Simulation summary

When Al(CO<sub>3</sub>)F [P-6] is calculated with r2SCAN+rVV10, the net spin moment is 0.00 μB per atom.
When YNiAs [P6<sub>3</sub>/mmc] is calculated with GGA-PBEsol, the net spin moment is 0.00 μB per atom.
We ran HSE06 on delafossite AgScO<sub>2</sub> [R-3m] and found that its net spin moment is 0.00 μB per atom.
When NiPb<sub>2</sub> [P4<sub>2</sub>/mnm] is calculated with r²SCAN, the net spin moment is 0.00 μB per atom.
When Mg2RhSb [F-43m] is calculated with r2SCAN+rVV10, the net spin moment is 0.00 μB per atom.
We ran GGA-PBEsol on Cu<sub>3</sub>AgP<sub>8</sub> [P2<sub>1</sub>/c] and found that its net spin moment is 0.00 μB per atom.
When Tl<sub>2</sub>TiO<sub>3</sub> [C2/c] is calculated with r2SCAN+U, the net spin moment is 0.00 μB per atom.
We ran r2SCAN+U on ZnBeFe<sub>2</sub>Si<sub>2</sub>O<sub>8</sub> [R3] and found that its net spin moment is 0.00 μB per atom.
We ran r2SCAN+rVV10 on CdZnW<sub>2</sub>N<sub>4</sub> [P3m1] and found that its net spin moment is 0.00 μB per atom.
When CaFeF5 [P21/c] is calculated with r2SCAN+U, the net spin moment is 0.00 μB per atom.
We ran optB86b-vdW on Sc<sub>3</sub>Ir [Cmcm] and found that its net spin moment is 0.00 μB per atom.
We ran r²SCAN on CsHf<sub>3</sub>Bi<sub>4</sub>Te [P6/mmm] and found that its net spin moment is 0.00 μB per atom.